With r2SCAN-D4//ωB97X-D3(BJ), we obtain for the gas-phase abstraction Ti(N(CH3)2)2Cl2 + OH → Ti(CH3NCH2)(N(CH3)2)Cl2 + H2O (remark: the same calculation in ωB97M-V missed its lab check on transition metals' reaction enthalpies) a reaction enthalpy at 298 K of -125.2 kJ/mol. With ωB97M-V//ωB97X-D3(BJ), we obtain for the gas-phase protolysis Pt(MeCp)(CH3)2(NH2) + NH3 → Pt(MeCp)(CH3)(NH2)2 + CH4 (remark: this method missed its lab check on transition metals' reaction enthalpies) a reaction enthalpy at 298 K of 31.0 kJ/mol, a Gibbs energy of reaction at 100 °C and 1 bar of 35.6 kJ/mol, a Gibbs energy of reaction at 200 °C and 1 bar of 36.7 kJ/mol, a Gibbs energy of reaction at 300 °C and 1 bar of 37.7 kJ/mol and a Gibbs energy of reaction at 400 °C and 1 bar of 38.7 kJ/mol. With CCSD(T)//ωB97X-D3(BJ), we obtain for the gas-phase proton-transfer reaction Mo(OH)2F4 + H2O → Mo(OH)3F3 + HF (remark: the same calculation in ωB97M-V missed its lab check on transition metals' reaction enthalpies) a reaction enthalpy at 298 K of 11.2 kJ/mol. Calculations on the gas-phase oxygen transfer Ir(Me-amd)(CO) + N2O → IrO(Me-amd)(CO) + N2 (Me-amd: N,N'-dimethylacetamidinate) with PW6B95-D3(BJ)//ωB97X-D3(BJ) (remark: the same calculation in ωB97M-V missed its lab check on transition metals' reaction enthalpies; strong spin-orbit coupling is left out) yield a reaction enthalpy at 298 K of -208.8 kJ/mol. Calculations on the gas-phase ligand exchange SnCl2 + SiH(CH3)3 → SnHCl + SiCl(CH3)3 with CCSD(T)//ωB97X-D3(BJ) (remark: not checked against measurements) yield a reaction enthalpy at 298 K of 35.9 kJ/mol. Calculations on the gas-phase proton-transfer reaction TaCl5 + CH3CH2OH → Ta(CH3CH2O)Cl4 + HCl with PBE0-D3(BJ)//ωB97X-D3(BJ) (remark: the same calculation in ωB97M-V missed its lab check on transition metals' reaction enthalpies) yield a reaction enthalpy at 298 K of -33.4 kJ/mol. Calculations on the gas-phase protolysis Si(CH3)3(N(CH3)2) + CH3SH → Si(CH3)3(SCH3) + HN(CH3)2 with PBE0-D3(BJ)//ωB97X-D3(BJ) yield a reaction enthalpy at 298 K of -12.9 kJ/mol. With ωB97M-V//ωB97X-D3(BJ), we obtain for the gas-phase ligand exchange MoHCp(CO)3 + Al(CH3)3 → MoH(CH3)(CO)3 + Al(CH3)2Cp (remark: not checked against measurements) a reaction enthalpy at 298 K of 256.5 kJ/mol, a Gibbs energy of reaction at 100 °C and 1 bar of 245.8 kJ/mol, a Gibbs energy of reaction at 200 °C and 1 bar of 242.4 kJ/mol, a Gibbs energy of reaction at 300 °C and 1 bar of 238.9 kJ/mol and a Gibbs energy of reaction at 400 °C and 1 bar of 235.3 kJ/mol. With PW6B95-D3(BJ)//ωB97X-D3(BJ), we obtain for the gas-phase abstraction Ta((CH3)3CN)(N(CH3)2)3 + CH3 → Ta(CH3C(CH2)(CH3)N)(N(CH3)2)3 + CH4 (remark: the same calculation in ωB97M-V missed its lab check on transition metals' reaction enthalpies) a reaction enthalpy at 298 K of -12.9 kJ/mol. With PBE0-D3(BJ)//ωB97X-D3(BJ), we obtain for the gas-phase metathesis of YCl3 with SiH3N(CH3)2 to form Y(N(CH3)2)Cl2 and SiH3Cl (remark: not checked against measurements) a reaction enthalpy at 298 K of 62.4 kJ/mol. With PBE0-D3(BJ)//ωB97X-D3(BJ), we obtain for the gas-phase insertion Pt(MeCp)(CH3)3 + SiHCl → Pt(SiHClCH3)(MeCp)(CH3)2 (remark: the same calculation in ωB97M-V missed its lab check on transition metals' reaction enthalpies) a reaction enthalpy at 298 K of -347.5 kJ/mol. Calculations on the gas-phase proton-transfer ligand exchange between ZnCl2 and CH3CH(CH3)OH forming Zn(CH3CH(CH3)O)Cl + HCl with ωB97M-V//ωB97X-D3(BJ) yield a reaction enthalpy at 298 K of 85.6 kJ/mol, a Gibbs energy of reaction at 100 °C and 1 bar of 89.9 kJ/mol, a Gibbs energy of reaction at 200 °C and 1 bar of 91.6 kJ/mol, a Gibbs energy of reaction at 300 °C and 1 bar of 93.2 kJ/mol and a Gibbs energy of reaction at 400 °C and 1 bar of 94.9 kJ/mol. With r2SCAN-D4//ωB97X-D3(BJ), we obtain for the gas-phase abstraction AlF3 + GeH3 → AlF2 + GeH3F a reaction enthalpy at 298 K of 111.2 kJ/mol. With PBE0-D3(BJ)//ωB97X-D3(BJ), we obtain for the gas-phase proton-transfer reaction W(CH3O)2Cl3 + CH3OH → W(CH3O)3Cl2 + HCl (remark: the same calculation in ωB97M-V missed its lab check on transition metals' reaction enthalpies; strong spin-orbit coupling is left out) a reaction enthalpy at 298 K of 12.0 kJ/mol. Calculations on the gas-phase reaction RuOF4 + (CH3)2NNH2 → RuO(CH3N(CH3)NH)F3 + HF with PBE0-D3(BJ)//ωB97X-D3(BJ) (remark: the same calculation in ωB97M-V missed its lab check on transition metals' reaction enthalpies; spin-contaminated) yield a reaction enthalpy at 298 K of -156.2 kJ/mol. Calculations on the gas-phase ligand exchange Rh(hfac)(CO)2 + SiH2I2 → RhI(CO)2 + SiH2IOC(CF3)(CHC(CF3)(O)) (hfac: hexafluoroacetylacetonate) with r2SCAN-D4//ωB97X-D3(BJ) (remark: not checked against measurements) yield a reaction enthalpy at 298 K of 81.8 kJ/mol. With PW6B95-D3(BJ)//ωB97X-D3(BJ), we obtain for the reaction of SiF4 with Si2Cl6 to form SiCl3SiF3 and SiCl3F in the gas phase (remark: not checked against measurements) a reaction enthalpy at 298 K of 23.8 kJ/mol. Calculations on the gas-phase insertion NbH3Cp2 + SiF2 → NbH2(SiHF2)Cp2 with ωB97M-V//ωB97X-D3(BJ) (remark: this method missed its lab check on transition metals' reaction enthalpies) yield a reaction enthalpy at 298 K of -195.7 kJ/mol, a Gibbs energy of reaction at 100 °C and 1 bar of -129.3 kJ/mol, a Gibbs energy of reaction at 200 °C and 1 bar of -111.3 kJ/mol, a Gibbs energy of reaction at 300 °C and 1 bar of -93.5 kJ/mol and a Gibbs energy of reaction at 400 °C and 1 bar of -75.8 kJ/mol. With ωB97M-V//ωB97X-D3(BJ), we obtain for the gas-phase metathesis of Hf(CH3O)4 with SiH3N(CH3)2 to form Hf(N(CH3)2)(CH3O)3 and SiH3OCH3 (remark: not checked against measurements) a reaction enthalpy at 298 K of 31.7 kJ/mol, a Gibbs energy of reaction at 100 °C and 1 bar of 26.2 kJ/mol, a Gibbs energy of reaction at 200 °C and 1 bar of 24.5 kJ/mol, a Gibbs energy of reaction at 300 °C and 1 bar of 22.7 kJ/mol and a Gibbs energy of reaction at 400 °C and 1 bar of 20.8 kJ/mol. With PW6B95-D3(BJ)//ωB97X-D3(BJ), we obtain for the gas-phase reaction Hf(CH3O)3Cp + SiH(OSiH3)3 → HfH(CH3O)3 + Si(OSiH3)3(cyclo[CHCHCHCHCH]) (second reactant: a molecular model of a hydride; surface modeled: silica) (remark: not checked against measurements) a reaction enthalpy at 298 K of 140.1 kJ/mol. Calculations on the gas-phase protolysis Rh(CH2CHCHCH2)Cp + PH3 → Rh(CH2CHCHCH2)(PH2) + CpH with r2SCAN-D4//ωB97X-D3(BJ) (remark: the same calculation in ωB97M-V missed its lab check on transition metals' reaction enthalpies) yield a reaction enthalpy at 298 K of 163.1 kJ/mol. Calculations on the gas-phase protolysis Pt(CH3)CpI2 + HI → PtCpI3 + CH4 with r2SCAN-D4//ωB97X-D3(BJ) (remark: the same calculation in ωB97M-V missed its lab check on transition metals' reaction enthalpies) yield a reaction enthalpy at 298 K of -77.9 kJ/mol. With PW6B95-D3(BJ)//ωB97X-D3(BJ), we obtain for the gas-phase ligand exchange Ta(CH3O)5 + AlCl3 → Ta(CH3O)4Cl + Al(CH3O)Cl2 (remark: not checked against measurements) a reaction enthalpy at 298 K of -18.4 kJ/mol. Calculations on the gas-phase proton-transfer reaction VCl4 + HI → VCl3I + HCl with CCSD(T)//ωB97X-D3(BJ) (remark: the same calculation in ωB97M-V missed its lab check on transition metals' reaction enthalpies) yield a reaction enthalpy at 298 K of -5.3 kJ/mol.